Crystal	Space group	Case	Theory	Remark	Result
otherwise clean silicon (001)-(2×1) surface	-	reaction SiH3* → SiH2* + H* (decomposition of an adsorbed fragment; the group's H moves to a surface Si atom that is three or more bonds from its site, and its Si atom bonds to a surface Si atom that is two bonds from its site) at the two atoms of one dimer (Si-SiH3 and Si-H), surface cell area 2.36 nm²	transition-state theory on rev-vdW-DF2//r2SCAN+rVV10	r2SCAN+rVV10 missed its lab check on barriers; a bare dimer is flat rather than buckled in some state; a spin crossing wasn't calculated	log10(k/s⁻¹) at 400 °C 5.0; log10(k/s⁻¹) at 600 °C 6.7; log10(k/s⁻¹) at 800 °C 7.8; log10(k/s⁻¹) at 1000 °C 8.6
monoclinic Hf0.5Zr0.5O2, space group P21/c, with La on 12.5% and Nb on 12.5% of cation sites	-	cell and ions relaxed to zero stress, single Hf12Zr12La4Nb4O64 SQS cell	r2SCAN+rVV10	-	mean q_B(La) 2.14 e; mean q_B(Hf) 2.72 e; mean q_B(Zr) 2.68 e; mean q_B(Nb) 2.86 e; mean q_B(O) -1.32 e
YRu4Sn6	I-42m, tetragonal	r2SCAN-relaxed structure	PBEsol + Boltzmann transport with a constant mean free path	the same calculation in r2SCAN missed its lab check	apparent carrier conc. n_Hall at 295 K (from magnitude of avg. R_H) 1.19 ×10²² cm⁻³; Hall mobility at 295 K divided by the mean free path in nm 1.34 cm²/(V s)
OH-terminated amorphous InGaZnO4 (6.9 OH nm⁻²)	-	C atom (bonded to 3 H and C; one of 2 alike) of intact adsorbed iPrOH, at a coverage of 0.86/nm²	r2SCAN on r2SCAN+rVV10 geometries	one small patch, and a learned potential made the glass; the surface is metastable, as it has a lower form	ground-state partial charge on C from Bader analysis 0.02 e; atoms-in-molecules (AIM) charge on C with the core vacancy present and its charge counted -1.11 e; Bader electrons gained by the adsorbate upon core-hole creation (overestimates the charge transfer) 0.10
amorphous ternary Ga-Zn-O oxide, Ga:Zn = 2:1 by atom count	-	-	r2SCAN	a learned potential made the glass	optical dielectric constant 3.55; density 5.08 g/cm³
gaseous ZrF2Cl⁺	-	singlet, cation of: chlorodifluorozirconium	ωB97X-D3(BJ)	-	Zr–F distance (center to ligand) 1.841 Å; r(Zr-Cl) 2.254 Å; Cl–Zr–F angle 111 deg; F–Zr–F interatomic angle 111 deg
gas-phase reaction Ge2H6 + NH3 → GeH3(NH2) + GeH4	-	-	transition-state theory on r2SCAN-D4//PBE0-D3(BJ)	not checked against measurements; the barrier from the reactants' complex may be much higher	log10(k_obs/s⁻¹) under pseudo-first-order conditions, 100 Pa co-reactant, 200 °C -15.6; log10(k_obs/s⁻¹) under pseudo-first-order conditions, 100 Pa co-reactant, 300 °C -12.2; log10(k_obs/s⁻¹) under pseudo-first-order conditions, 100 Pa co-reactant, 400 °C -9.8
Al(CH3CH(CH2)CH3)3F adsorbed on Al-terminated Al3Ti(110)	-	-	rev-vdW-DF2	this method missed its lab check	formation energy (reference phases: Al(s), CH4(g), HF(g), H2(g)) 4.67 eV
bare α-Al2O3(0001)	-	reaction Al* + 3 HCl(g) + 2 pyridine(g) → Al vacancy holding 3 H + AlCl3(py)2(g) (py = pyridine) at a top Al atom (originally bonded to 3 O), 1.37 nm² cell	r2SCAN+rVV10	not checked against measurements	total reaction energy per atom removed -3.94 eV
Ir	Fm-3m, cubic	unsupported 1.16-nm-thick nanosheet with (100) faces, made, thickness 6 ML, temperature 300 K, current direction [011], resolved by atomic-sphere weights	r2SCAN	-	layer-resolved ballistic conductance fraction (layer 1 from the top) 19.2 %; layer-resolved ballistic conductance fraction (layer 2 from the top) 15.3 %; layer-resolved ballistic conductance fraction (layer 3 from the top) 15.5 %
pristine aluminum (111) substrate	-	surface Al atom (bonded to 2 Al, and to 2 O and Cl of the adsorbate; 1.2 Å above the adsorbate-free surface's top heavy atom) beside reacted MoO2Cl2 (split into ClMo (on Al), 2 × O (on Al) and Cl (on Al)), at a coverage of 0.91/nm²	r2SCAN ΔSCF on r2SCAN+rVV10 geometries	its lab check passed, but had no case like this; other products may be lower	E_B(Al 2p3/2) (E_F = 0, calibrated to one experimental line) 73.85 eV; binding energy offset of the aluminum 2p3/2 photoemission peak from the substrate's own peak 1.20 eV; initial-state term of ΔE_B(Al 2p3/2) relative to the substrate line 0.57 eV; final-state (screening) contribution to the Al 2p3/2 binding energy shift from the substrate line 0.63 eV
thermal ALD of Ru on Ru(0001) from RuH2(PF3)4, then (CH3)3CNH2	-	doses: 10 Pa for 2 s then 100 Pa for 10 s, with 5 s purges	a mean-field microkinetic model on optB88-vdW//rev-vdW-DF2 (worse than guessing on published processes)	this model missed its lab check; no growth of Ru, with solid C favoured; that may be false, as this functional puts deposition too far uphill	net Ru growth per cycle at 100 °C 0.10 atoms/nm²; net Ru growth per cycle at 200 °C 0.00 atoms/nm²; net Ru growth per cycle at 300 °C 0.00 atoms/nm²; net Ru growth per cycle at 400 °C 0.00 atoms/nm²
the gas-phase dissociative electron attachment e⁻ + Se(NH2)(OiPr) → Se(NH2)⁻ + OiPr	-	-	PBE0-D3(BJ)//ωB97X-D3(BJ)	not checked against measurements	thermochemical threshold at 0 K 0.91 eV
reaction WF4(NH2)(g) → WF3(NH2)(g) + F(g)	-	-	ωB97M-V//ωB97X-D3(BJ)	not checked against measurements	energy required to break the bond at T = 0 K 5.25 eV
short-circuited Rh/o-Hf0.5Zr0.5O2/Rh heterostructure (polar Pca2_1 phase, all layers (001)-oriented)	-	8 cation planes in the ordered alloy film, lattice mismatch taken up by straining the fcc rhodium, sharp-interface monodomain model, polarization relative to the cubic fluorite parent	LDA on r2SCAN+rVV10 geometries	not checked against measurements; the electrode is strained by up to 6.2%; an electrode reconstructed	out-of-plane electric field E_z inside the film (negative if antiparallel to P) 2.1 MV/cm
gas-phase reaction ZrBr(OMe)3 → Zr(OMe)3 + Br	-	-	a collision-limit estimate on ωB97M-V//PBE0-D3(BJ)	not checked against measurements	log₁₀ of the upper-bound high-pressure-limit rate coefficient in s⁻¹ at 200 °C -29.7; log₁₀ of the upper-bound high-pressure-limit rate coefficient in s⁻¹ at 300 °C -21.4; log₁₀ of the upper-bound high-pressure-limit rate coefficient in s⁻¹ at 400 °C -15.5